Task: estimate the r²SCAN result for an O vacancy with added N near the interface of amorphous Al2O3 on amorphous InGa3Zn2O8 (0.8 Å into the amorphous InGa3Zn2O8 from interface 2) (remark: one site in one model; a metastable level in HSE06; the glass itself may hold the carrier; the same calculation in HSE06 missed its lab check).
Answer: (+1/0) charge transition level above the a-InGa3Zn2O8 VBM 1.27 eV and (0/-1) charge transition level above the a-InGa3Zn2O8 VBM 1.50 eV